compound; symmetry; functional; V/N [A^3/atom]
EuFe2Br8; C2/m; r2SCAN+U+rVV10; 33
La8Rh2IrPt; P2/m; r2SCAN; 34
RaAg4S3; Cmcm; r2SCAN; 23
Na2Zn3GeP4; Cm; r2SCAN; 20
YHfGe; I4/mmm; r2SCAN; 23
MnN2O2; P21/m; r2SCAN+rVV10; 15
CsAuSe2S; C2/c; r2SCAN+rVV10; 30
YCoRhSi2; I-4m2; r2SCAN; 15
Sr2MgCu4Si3; P-4m2; r2SCAN; 18
Ag2MgInSe4; I-4; r2SCAN+rVV10; 27
MgCoFe2Ti3(PO4)6; P1; r2SCAN+U; 12
Y6BiSb5; C2/m; r2SCAN+rVV10; 30